Computed values

r²SCAN run on magnesium substituting for gallium near the interface of amorphous HfO₂ on amorphous InGa₃Zn₂O₈, at a depth of 2.9 Å in amorphous InGa₃Zn₂O₈ from interface 1 (remark: one site in one model; shallow levels aren't counted) finished: q(EF = E_VBM), a-InGa₃Zn₂O₈ = 0.00 e, stable charge state at the CBM of amorphous InGa₃Zn₂O₈ = -1 e
TASK run on vacant O site near the boundary between non-crystalline Al₂O₃ and non-crystalline InGa₃Zn₂O₈, z = 3.9 Å into a-InGa₃Zn₂O₈ (z = 0 at interface 2), bonding neighbors: 2 Ga, 1 Zn (remark: one site in one model; shallow levels aren't counted; a lower structure may be missing) finished: q(EF = E_VBM), a-InGa₃Zn₂O₈ = 2 e, stable charge state at the CBM of amorphous InGa₃Zn₂O₈ = 0.00 e